compound & symmetry & case & functional & result \\
\hline
LaCuAl3 & I4mm & - & DFT-PBEsol & lattice parameter a 4.253 angstrom; c-axis length 10.62 angstrom; crystal density 4.901 g/cc; average nearest-neighbor distance ⟨dNN⟩ 2.577 angstrom; shortest interatomic distance d_min 2.403 angstrom \\
(010)-oriented Pb4SnS3Te2 surface & I4mm & film thickness 6.2 Å & DFT-PBE & specific surface energy 0.1 J m-2 \\